Calculated properties

Formula, Space group, System, Functional, Ionization potential (IP) [eV]
BiGaO3, C2/c, (111) surface, DFT (r2SCAN), 5.48